## SnZn₂Ag₂ [P4/mbm]
HSE results
DOS within ~0.2 eV of EF: 0.267 states/eV per atom

## Hf2Nb3TiC6 [C2/m], (100) surface, 9.5 Å film
r2SCAN+SOC results
E_vac − EF: 3.6 eV

## NiCuO₂ [C2/m], (100)-oriented surface, 9.7 Å thick film
TASK results
DOS within ~0.2 eV of EF: 0.284 states/eV per atom
spin polarization around the Fermi energy: -28.50 %
maximum spin magnetic moment on a single atom: 1.663 μB

## YTlSeTe [P-6m2]
r²SCAN results
V/N: 32 Å³ per atom

## monoclinic sodium hydroxide [P2₁/m], neutral vacant H site, 24-atom cell, chemical potentials of the pure elements
r²SCAN results
formation energy: 2.6 eV

## InHgPSe [R3m], (11-20)-oriented surface, 10.5 Å thick film
HISS results
calculated bandgap energy: 1.8 eV

## ErNaCl₄ [P2/c]
HISS results
magnetic moment per atom: 0.5 μB/atom

## GaPtTiLi [P4/nmm]
DFT-LDA results
DOS within ~0.4 eV of EF: 0.453 states/eV per atom

## Pt₇Mg₃ [C2/m], (100)-oriented surface, 6.9 Å thick film
r²SCAN results
calculated bandgap energy: 0.0 eV

## YAu4Zn3 [R-3m], (10-10) surface, 3.8 Å film
HSE results
remark: doubtful
DOS within ~0.2 eV of EF: 0.395 states/eV per atom

## PdEuKO₃ [C2/m], substitutional Pb on the Eu site, 1-in-6 replacement
GGA-PBEsol results
a: 13.08 Å
b: 3.890 Å
unit-cell parameter c: 7.340 Å
average of the 7 shortest interatomic distances from the doping site: 2.468 Å
change in cell volume per atom: 0.590 %

## Co₃IrRu [Imm2], (010)-oriented surface, 5.3 Å thick film
vdW-DF-cx results
E_vac − EF: 4.9 eV